With r2SCAN, we obtain for the (01-15) Cr3N2 surface (R-3c) a γ_surf of 1.8 J/m2.
Calculations on the (001) BiAlSeCl4 surface (I-4) with r2SCAN+rVV10 yield a γ_surf of 0.2 J/m2.
With r2SCAN, we obtain for the (121) surface of La4GaTe3 (P2/c) a γ_surf of 0.5 J/m2.
With r2SCAN, we obtain for the (2-1-16) ZnIrF6 surface (R-3) a γ_surf of 0.5 J/m2.